ωB97M-V//ωB97X-D3(BJ) run on gas-phase electron-impact dissociative ionization e + CF3CF2CH3 → CH3CFCF3⁺ + F + 2e, parent molecule: 1,1,1,2,2-pentafluoropropane finished: thermochemical threshold energy at 0 K = 13.53 eV
PBE0-D3(BJ)//ωB97X-D3(BJ) run on electron-impact ion-pair formation from gas-phase CHF2CF2 yielding CHF2⁺ and CF2⁻, parent molecule: 1,1,2,2-tetrafluoroethyl radical (remark: not checked against measurements) finished: thermochemical threshold energy at 0 K = 10.97 eV
ωB97M-V//ωB97X-D3(BJ) run on gas-phase dissociative ionization e⁻ + GeMeF → GeF + CH3⁺ + 2 e⁻ (remark: not checked against measurements) finished: thermochemical threshold energy at 0 K = 12.52 eV
ωB97M-V//ωB97X-D3(BJ) run on gas-phase ion-pair formation e⁻ + Sb(NMe2)2 → Sb(NMe2)⁺ + NMe2⁻ + e⁻ (remark: not checked against measurements) finished: thermochemical threshold energy at 0 K = 8.45 eV